Calculated properties

Crystal, Case, Theory, Remark, Result
aluminum nitride (AlN), "Be–Hf complex (BeAl–HfAl), charge -1, spin 1/2, about C1 symmetry, nucleus: Be with 4 N at 1.77 to 1.94 Å, part of the defect, 2.92 Å from the atom with the most spin", HSE06, -, "principal hyperfine value of Be-9, smallest in magnitude -0.46 MHz; middle in absolute value of the three ⁹Be principal hyperfine couplings -0.54 MHz; ⁹Be hyperfine eigenvalue with the largest magnitude -1.14 MHz"
amorphous WO3, "reaction W-O + H2O → W-OH + H-O of one molecule with one W-O bond, at one 1.69 Å bond picked as typical, with the attacked W bonded to 5 O, and the leaving O to 1 W", r2SCAN+rVV10, "this method missed its lab check on reaction energies; a learned potential made the glass; its cells are open ones, with large voids; the search is unsure in glasses with a metal; the attacked bond doesn't fully break", "ΔE_rxn (vs. free molecule + empty glass, negative = favourable) -0.30 eV"
"gallium zinc oxide (amorphous, 2 Ga per 1 Zn)", "O atom (neighbours Ga at 1.83 Å (which has 4 O), Ga at 1.87 Å (4 O), Zn at 2.00 Å (4 O)), defect-free, melt-quenched sample 5", LAK ΔSCF on r2SCAN geometries, not checked against measurements; a learned potential made the glass, XPS chemical shift ΔE_b of the O 1s level relative to its mean in the defect-free film 0.17 eV
CH3OH* dissociation to CH3O* + H* on CH2CHCHCH2/Mo(110) with 1.8 CH2CHCHCH2 species/nm², 1.12 nm² surface supercell, harmonic transition-state theory on optB88-vdW//rev-vdW-DF2, the same calculation in rev-vdW-DF2 missed its lab check on clean surfaces' barriers; the layer has a lower arrangement that the search missed; any barrier to entering the layer is left out, "log10(reaction probability per collision from the gas) at 300 °C, site blocking by the layer ignored 0.0"